{"formula": "NbCoSi", "sg": "Pnma", "xc": "r2SCAN+rVV10", "formation energy [eV/atom]": -0.7}
{"formula": "lakargiite (CaZrO3)", "case": "(010) surface", "xc": "G0W0@r2SCAN, with the vacuum from r2SCAN", "remark": "from the mean of two faces 1.3 eV apart; about 1.2 eV more on a face of like energy", "electron affinity by G0W0 at the most stable face [eV]": 0.55}
{"formula": "Hg7CdZn8S16", "sg": "P1, no. 1", "xc": "r2SCANh", "magnetic moment [μB/atom]": 0.0}
{"formula": "BaSr2(PO4)2(01-15)", "sg": "R-3m, no. 166", "xc": "DFT-r2SCAN", "surface energy [J/m2]": 0.7}
{"formula": "HfZrP", "sg": "Pnma, no. 62", "xc": "DFT-r2SCAN", "formation energy [eV/atom]": -1.1}
{"formula": "Sr2HoTaO6", "sg": "Fm-3m", "xc": "DD-r2SCANH", "remark": "4f levels left out", "calculated band gap [eV]": 6.1}
{"formula": "CsCl-type HfRh(210)", "xc": "DFT-r2SCAN", "surface energy [J/m2]": 1.9}
{"formula": "ScTi3N4", "sg": "Cmmm", "case": "(201) surface, sites: 1", "xc": "RPA, on RPBE's structures", "adsorption energy of CO in the RPA [eV]": -0.36}
{"formula": "MoIn31Sn16S16", "sg": "P2", "xc": "r2SCAN+rVV10", "formation energy [eV/atom]": -0.3}
{"formula": "NaGe2N3", "sg": "Cmc21", "xc": "DFT-HSE06", "calculated least direct gap [eV]": 4.13, "calculated band gap with spin-orbit coupling [eV]": 4.01}
{"formula": "VNi2Pt", "sg": "P4/mmm, no. 123", "xc": "DFT-r2SCAN", "density [g/cm³]": 12.23, "cohesive energy [eV/atom]": 5.24, "states at Fermi level [per eV per atom]": 1.029}
{"formula": "C15 CaNi2", "xc": "DFT-r2SCAN", "density [g/cm³]": 5.80, "energy above competing phases [meV/atom]": -4, "cohesive energy [eV/atom]": 3.92, "states at Fermi level [per eV per atom]": 0.74}
{"formula": "half-Heusler ZrNiSn", "case": "v_Zr^{×}, Zr-rich growth conditions", "xc": "DFT-r2SCAN", "formation energy [eV]": 5.2}
{"formula": "NaMnO2", "sg": "Pmmn, no. 59", "xc": "r2SCAN+U", "formation energy [eV/atom]": -2.1}
{"formula": "Zn7Mo6O24", "sg": "P-1, no. 2", "xc": "r2SCAN+U", "volume [Å³/atom]": 14}
{"formula": "γ-Sr2GeSe4", "case": "v_Se^{×}, Se-rich growth conditions", "xc": "r2SCAN+rVV10", "formation energy [eV]": 1.8}
{"formula": "Hf3CN2", "sg": "P-3m1", "xc": "DFT-r2SCAN", "calculated band gap [eV]": 0.0}
{"formula": "ZnBeSi2N4", "sg": "Pc, no. 7", "xc": "r2SCAN+rVV10", "bulk modulus [GPa]": 224}
{"formula": "2H-GaS", "case": "scheme: MBD-FI, parts: layers", "xc": "HSE06 without dispersion (on r2SCAN+rVV10's structures)", "exfoliation energy in HSE06 without a dispersion term [meV/Å²]": -2.9}
{"formula": "FeCo6Al5", "sg": "P4/mmm, no. 123", "xc": "DFT-r2SCAN", "density [g/cm³]": 6.62, "energy above competing phases [meV/atom]": 14, "cohesive energy [eV/atom]": 4.72, "states at Fermi level [per eV per atom]": 0.25}
{"formula": "SrZnGe2", "sg": "P21/m", "xc": "r2SCAN+rVV10", "shear modulus [GPa]": 39, "Young's modulus [GPa]": 96}
{"formula": "Ag16Cu8ReP7Se32", "sg": "P1", "xc": "DFT-r2SCAN", "volume [Å³/atom]": 23}
{"formula": "W5Se2", "sg": "I4/mmm, no. 139", "xc": "r2SCAN+rVV10", "density [g/cm³]": 14.72, "energy above competing phases [meV/atom]": 319, "cohesive energy [eV/atom]": 6.71, "states at Fermi level [per eV per atom]": 0.41}
{"formula": "MgMnTi2O6", "sg": "R3, no. 146", "xc": "r2SCAN+U+rVV10", "largest atomic moment [μB]": 4.13, "magnetisation [T]": 0.00, "lead of parallel spins over the best other order [meV per magnetic atom]": -3}
{"formula": "Sr2Ge(111)", "sg": "Fm-3m, no. 225", "xc": "RPBE", "adsorption energy of H by RPBE [eV]": 0.30}
{"formula": "CdZn3Ge4N8", "sg": "P1", "case": "(1-10) surface", "xc": "r2SCAN+rVV10", "remark": "may be polar", "surface energy [J/m2]": 1.9}
{"formula": "Cu2ZnSiSe2S2", "sg": "Pc", "case": "(110) surface", "xc": "DFT-r2SCAN", "remark": "may be polar", "surface energy [J/m2]": 0.3}
{"formula": "CsYHgTe3", "sg": "Cmcm", "case": "(010) surface", "xc": "r2SCAN+rVV10", "ionization potential [eV]": 2.9}
{"formula": "Na2Pd3O4", "sg": "Immm, no. 71", "xc": "G0W0@r2SCAN", "least direct gap by G0W0 from r2SCAN [eV]": 1.48, "excess of the least direct gap over the band gap by G0W0 from r2SCAN [eV]": 0.00}
{"formula": "YCu6In6", "sg": "Immm, no. 71", "xc": "DFT-r2SCAN", "calculated band gap [eV]": 0.0}
{"formula": "Sc7Rh2Te2", "sg": "Imm2, no. 44", "xc": "DFT-r2SCAN", "formation energy [eV/atom]": -0.9}
{"formula": "B3 MgS", "xc": "r2SCANh", "calculated least direct gap [eV]": 4.73, "density [g/cm³]": 2.07, "energy above competing phases [meV/atom]": 32, "measured": "MgS (cubic, Fm-3m): density 2.68 g/cm³ (theoretical density)"}